Bi2Ge3Te6 (R3m), r2SCAN structure / r2SCAN + Boltzmann transport with a constant mean free path (remark: not checked against measurements; without dispersion, so weakly bound layers or chains may lie too far apart; its Fermi surface is small, so slight doping could change this greatly; it has a gap, or nearly one, in some functional, so may be no metal) / transverse orbital magnetoresistance Δρ/ρ (averaged over three axes, with field times mean free path at 100 T nm) 6.1 % / transverse orbital magnetoresistance Δρ/ρ (averaged over three axes, with field times mean free path at 1000 T nm) 140 % / longitudinal orbital magnetoresistance Δρ/ρ (averaged over three axes, with field times mean free path at 100 T nm) 2.0 % / longitudinal orbital magnetoresistance Δρ/ρ (averaged over three axes, with field times mean free path at 1000 T nm) 28 %
hexagonal Pd2As, r2SCAN structure / PBEsol + Boltzmann transport with a constant mean free path (remark: not checked against measurements) / transverse orbital magnetoresistance Δρ/ρ (averaged over three axes, with field times mean free path at 100 T nm) 1.9 % / transverse orbital magnetoresistance Δρ/ρ (averaged over three axes, with field times mean free path at 1000 T nm) 54 % / longitudinal orbital magnetoresistance Δρ/ρ (averaged over three axes, with field times mean free path at 100 T nm) 0.73 % / longitudinal orbital magnetoresistance Δρ/ρ (averaged over three axes, with field times mean free path at 1000 T nm) 11 %
hcp Re (P6_3/mmc), r2SCAN structure / LAK + Boltzmann transport with a constant mean free path (remark: not checked against measurements; the lattice has imaginary phonons at 295 K in one or more functionals) / transverse orbital magnetoresistance Δρ/ρ (averaged over three axes, with field times mean free path at 100 T nm) 1.2 % / transverse orbital magnetoresistance Δρ/ρ (averaged over three axes, with field times mean free path at 1000 T nm) 29 % / longitudinal orbital magnetoresistance Δρ/ρ (averaged over three axes, with field times mean free path at 100 T nm) 0.60 % / longitudinal orbital magnetoresistance Δρ/ρ (averaged over three axes, with field times mean free path at 1000 T nm) 13 %
PtSbSe (P2_13), r2SCAN structure / PBEsol + Boltzmann transport with a constant mean free path (remark: not checked against measurements) / transverse orbital magnetoresistance Δρ/ρ (averaged over three axes, with field times mean free path at 100 T nm) 1.5 % / transverse orbital magnetoresistance Δρ/ρ (averaged over three axes, with field times mean free path at 1000 T nm) 44 % / longitudinal orbital magnetoresistance Δρ/ρ (averaged over three axes, with field times mean free path at 100 T nm) 0.60 % / longitudinal orbital magnetoresistance Δρ/ρ (averaged over three axes, with field times mean free path at 1000 T nm) 19 %
B2 CaCd (Pm-3m), r2SCAN structure / PBEsol + Boltzmann transport with a constant mean free path (remark: not checked against measurements) / transverse orbital magnetoresistance Δρ/ρ (averaged over three axes, with field times mean free path at 100 T nm) 1.7 % / transverse orbital magnetoresistance Δρ/ρ (averaged over three axes, with field times mean free path at 1000 T nm) 30 % / longitudinal orbital magnetoresistance Δρ/ρ (averaged over three axes, with field times mean free path at 100 T nm) 0.34 % / longitudinal orbital magnetoresistance Δρ/ρ (averaged over three axes, with field times mean free path at 1000 T nm) 5.3 %
WP2 (C2/m), r2SCAN structure, axes b < c < a / PBEsol + Boltzmann transport with a constant mean free path (remark: not checked against measurements) / transverse orbital magnetoresistance Δρ/ρ (averaged over three axes, with field times mean free path at 100 T nm) 1.2 % / transverse orbital magnetoresistance Δρ/ρ (averaged over three axes, with field times mean free path at 1000 T nm) 53 % / longitudinal orbital magnetoresistance Δρ/ρ (averaged over three axes, with field times mean free path at 100 T nm) 0.55 % / longitudinal orbital magnetoresistance Δρ/ρ (averaged over three axes, with field times mean free path at 1000 T nm) 15 %
Pd2Ga (Pnma), r2SCAN structure, axes b < a < c / PBEsol + Boltzmann transport with a constant mean free path (remark: not checked against measurements) / transverse orbital magnetoresistance Δρ/ρ (averaged over three axes, with field times mean free path at 100 T nm) 1.9 % / transverse orbital magnetoresistance Δρ/ρ (averaged over three axes, with field times mean free path at 1000 T nm) 48 % / longitudinal orbital magnetoresistance Δρ/ρ (averaged over three axes, with field times mean free path at 100 T nm) 1.1 % / longitudinal orbital magnetoresistance Δρ/ρ (averaged over three axes, with field times mean free path at 1000 T nm) 21 %
Y2Au2Sn (P4_2/mnm), r2SCAN structure / PBEsol + Boltzmann transport with a constant mean free path (remark: not checked against measurements) / transverse orbital magnetoresistance Δρ/ρ (averaged over three axes, with field times mean free path at 100 T nm) 4.2 % / transverse orbital magnetoresistance Δρ/ρ (averaged over three axes, with field times mean free path at 1000 T nm) 79 % / longitudinal orbital magnetoresistance Δρ/ρ (averaged over three axes, with field times mean free path at 100 T nm) 1.5 % / longitudinal orbital magnetoresistance Δρ/ρ (averaged over three axes, with field times mean free path at 1000 T nm) 17 %
MgZn2-type CsNa2, r2SCAN structure / HSE06 + Boltzmann transport with a constant mean free path (remark: not checked against measurements) / transverse orbital magnetoresistance Δρ/ρ (averaged over three axes, with field times mean free path at 100 T nm) 3.2 % / transverse orbital magnetoresistance Δρ/ρ (averaged over three axes, with field times mean free path at 1000 T nm) 73 % / longitudinal orbital magnetoresistance Δρ/ρ (averaged over three axes, with field times mean free path at 100 T nm) 0.92 % / longitudinal orbital magnetoresistance Δρ/ρ (averaged over three axes, with field times mean free path at 1000 T nm) 11 %
SrHg2 (P6/mmm), r2SCAN structure / PBEsol + Boltzmann transport with a constant mean free path (remark: not checked against measurements; the lattice has imaginary phonons at 295 K in one or more functionals) / transverse orbital magnetoresistance Δρ/ρ (averaged over three axes, with field times mean free path at 100 T nm) 1.8 % / transverse orbital magnetoresistance Δρ/ρ (averaged over three axes, with field times mean free path at 1000 T nm) 40 % / longitudinal orbital magnetoresistance Δρ/ρ (averaged over three axes, with field times mean free path at 100 T nm) 0.63 % / longitudinal orbital magnetoresistance Δρ/ρ (averaged over three axes, with field times mean free path at 1000 T nm) 12 %
LaNi2Ge2 (I4/mmm), r2SCAN structure / PBEsol + Boltzmann transport with a constant mean free path (remark: not checked against measurements) / transverse orbital magnetoresistance Δρ/ρ (averaged over three axes, with field times mean free path at 100 T nm) 1.0 % / transverse orbital magnetoresistance Δρ/ρ (averaged over three axes, with field times mean free path at 1000 T nm) 21 % / longitudinal orbital magnetoresistance Δρ/ρ (averaged over three axes, with field times mean free path at 100 T nm) 0.38 % / longitudinal orbital magnetoresistance Δρ/ρ (averaged over three axes, with field times mean free path at 1000 T nm) 8.3 %
Ca5Pt2 (C2/c), r2SCAN structure, axes b < c < a / r2SCAN + spin-orbit coupling + Boltzmann transport with a constant mean free path (remark: not checked against measurements) / transverse orbital magnetoresistance Δρ/ρ (averaged over three axes, with field times mean free path at 100 T nm) 3.2 % / transverse orbital magnetoresistance Δρ/ρ (averaged over three axes, with field times mean free path at 1000 T nm) 82 % / longitudinal orbital magnetoresistance Δρ/ρ (averaged over three axes, with field times mean free path at 100 T nm) 1.9 % / longitudinal orbital magnetoresistance Δρ/ρ (averaged over three axes, with field times mean free path at 1000 T nm) 47 %
antiperovskite Ti3AlC, r2SCAN structure / r2SCAN + Boltzmann transport with a constant mean free path (remark: not checked against measurements; the lattice has imaginary phonons at 295 K in one or more functionals) / transverse orbital magnetoresistance Δρ/ρ (averaged over three axes, with field times mean free path at 100 T nm) 0.22 % / transverse orbital magnetoresistance Δρ/ρ (averaged over three axes, with field times mean free path at 1000 T nm) 15 % / longitudinal orbital magnetoresistance Δρ/ρ (averaged over three axes, with field times mean free path at 100 T nm) 0.026 % / longitudinal orbital magnetoresistance Δρ/ρ (averaged over three axes, with field times mean free path at 1000 T nm) 1.0 %
C14 WBe2 (P63/mmc), r2SCAN structure / r2SCAN + Boltzmann transport with a constant mean free path (remark: not checked against measurements) / transverse orbital magnetoresistance Δρ/ρ (averaged over three axes, with field times mean free path at 100 T nm) 2.9 % / transverse orbital magnetoresistance Δρ/ρ (averaged over three axes, with field times mean free path at 1000 T nm) 81 % / longitudinal orbital magnetoresistance Δρ/ρ (averaged over three axes, with field times mean free path at 100 T nm) 1.6 % / longitudinal orbital magnetoresistance Δρ/ρ (averaged over three axes, with field times mean free path at 1000 T nm) 29 %
LiBaGe2 (Pnma), r2SCAN structure, axes b < a < c / LAK + Boltzmann transport with a constant mean free path (remark: not checked against measurements) / transverse orbital magnetoresistance Δρ/ρ (averaged over three axes, with field times mean free path at 100 T nm) 0.59 % / transverse orbital magnetoresistance Δρ/ρ (averaged over three axes, with field times mean free path at 1000 T nm) 29 % / longitudinal orbital magnetoresistance Δρ/ρ (averaged over three axes, with field times mean free path at 100 T nm) 0.54 % / longitudinal orbital magnetoresistance Δρ/ρ (averaged over three axes, with field times mean free path at 1000 T nm) 20 %
LaAuAl (Pnma), r2SCAN structure, axes b < c < a / HSE06 + Boltzmann transport with a constant mean free path (remark: not checked against measurements) / transverse orbital magnetoresistance Δρ/ρ (averaged over three axes, with field times mean free path at 100 T nm) 2.9 % / transverse orbital magnetoresistance Δρ/ρ (averaged over three axes, with field times mean free path at 1000 T nm) 65 % / longitudinal orbital magnetoresistance Δρ/ρ (averaged over three axes, with field times mean free path at 100 T nm) 1.4 % / longitudinal orbital magnetoresistance Δρ/ρ (averaged over three axes, with field times mean free path at 1000 T nm) 29 %
3R-Nb2CS2, r2SCAN structure / PBEsol + Boltzmann transport with a constant mean free path (remark: not checked against measurements; without dispersion, so weakly bound layers or chains may lie too far apart) / transverse orbital magnetoresistance Δρ/ρ (averaged over three axes, with field times mean free path at 100 T nm) 1.5 % / transverse orbital magnetoresistance Δρ/ρ (averaged over three axes, with field times mean free path at 1000 T nm) 52 % / longitudinal orbital magnetoresistance Δρ/ρ (averaged over three axes, with field times mean free path at 100 T nm) 0.76 % / longitudinal orbital magnetoresistance Δρ/ρ (averaged over three axes, with field times mean free path at 1000 T nm) 21 %
CuAuSn (I4/mmm), r2SCAN structure / PBEsol + Boltzmann transport with a constant mean free path (remark: not checked against measurements) / transverse orbital magnetoresistance Δρ/ρ (averaged over three axes, with field times mean free path at 100 T nm) 1.9 % / transverse orbital magnetoresistance Δρ/ρ (averaged over three axes, with field times mean free path at 1000 T nm) 41 % / longitudinal orbital magnetoresistance Δρ/ρ (averaged over three axes, with field times mean free path at 100 T nm) 0.65 % / longitudinal orbital magnetoresistance Δρ/ρ (averaged over three axes, with field times mean free path at 1000 T nm) 12 %
LaRhSn (P-62m), r2SCAN structure / r2SCAN + spin-orbit coupling + Boltzmann transport with a constant mean free path (remark: not checked against measurements) / transverse orbital magnetoresistance Δρ/ρ (averaged over three axes, with field times mean free path at 100 T nm) 2.6 % / transverse orbital magnetoresistance Δρ/ρ (averaged over three axes, with field times mean free path at 1000 T nm) 61 % / longitudinal orbital magnetoresistance Δρ/ρ (averaged over three axes, with field times mean free path at 100 T nm) 1.4 % / longitudinal orbital magnetoresistance Δρ/ρ (averaged over three axes, with field times mean free path at 1000 T nm) 29 %
SrZn5 (Pnma), r2SCAN structure, axes b < c < a / r2SCAN + spin-orbit coupling + Boltzmann transport with a constant mean free path (remark: not checked against measurements) / transverse orbital magnetoresistance Δρ/ρ (averaged over three axes, with field times mean free path at 100 T nm) 6.9 % / transverse orbital magnetoresistance Δρ/ρ (averaged over three axes, with field times mean free path at 1000 T nm) 120 % / longitudinal orbital magnetoresistance Δρ/ρ (averaged over three axes, with field times mean free path at 100 T nm) 2.9 % / longitudinal orbital magnetoresistance Δρ/ρ (averaged over three axes, with field times mean free path at 1000 T nm) 30 %
Al2CuMg (Cmcm), r2SCAN structure, axes a < c < b / r2SCAN + Boltzmann transport with a constant mean free path (remark: not checked against measurements) / transverse orbital magnetoresistance Δρ/ρ (averaged over three axes, with field times mean free path at 100 T nm) 1.9 % / transverse orbital magnetoresistance Δρ/ρ (averaged over three axes, with field times mean free path at 1000 T nm) 36 % / longitudinal orbital magnetoresistance Δρ/ρ (averaged over three axes, with field times mean free path at 100 T nm) 0.99 % / longitudinal orbital magnetoresistance Δρ/ρ (averaged over three axes, with field times mean free path at 1000 T nm) 18 %
IrIn2 (Fddd), r2SCAN structure, axes a < b < c / r2SCAN + Boltzmann transport with a constant mean free path (remark: not checked against measurements) / transverse orbital magnetoresistance Δρ/ρ (averaged over three axes, with field times mean free path at 100 T nm) 3.6 % / transverse orbital magnetoresistance Δρ/ρ (averaged over three axes, with field times mean free path at 1000 T nm) 79 % / longitudinal orbital magnetoresistance Δρ/ρ (averaged over three axes, with field times mean free path at 100 T nm) 1.8 % / longitudinal orbital magnetoresistance Δρ/ρ (averaged over three axes, with field times mean free path at 1000 T nm) 32 %
YAu3 (Pmmn), r2SCAN structure, axes a < c < b / LAK + Boltzmann transport with a constant mean free path (remark: not checked against measurements) / transverse orbital magnetoresistance Δρ/ρ (averaged over three axes, with field times mean free path at 100 T nm) 2.4 % / transverse orbital magnetoresistance Δρ/ρ (averaged over three axes, with field times mean free path at 1000 T nm) 65 % / longitudinal orbital magnetoresistance Δρ/ρ (averaged over three axes, with field times mean free path at 100 T nm) 0.89 % / longitudinal orbital magnetoresistance Δρ/ρ (averaged over three axes, with field times mean free path at 1000 T nm) 14 %
La2Ni2In (P4/mbm), r2SCAN structure / PBEsol + Boltzmann transport with a constant mean free path (remark: not checked against measurements) / transverse orbital magnetoresistance Δρ/ρ (averaged over three axes, with field times mean free path at 100 T nm) 3.5 % / transverse orbital magnetoresistance Δρ/ρ (averaged over three axes, with field times mean free path at 1000 T nm) 69 % / longitudinal orbital magnetoresistance Δρ/ρ (averaged over three axes, with field times mean free path at 100 T nm) 1.8 % / longitudinal orbital magnetoresistance Δρ/ρ (averaged over three axes, with field times mean free path at 1000 T nm) 26 %